Calculated properties

BiSbAs₂SeTe₅ in Cm, #8
functional: PBE+D3(BJ)
energy of mixing from BiSb3SeTe5 and BiAs3SeTe5 in the Cm structure: 17.96 meV/atom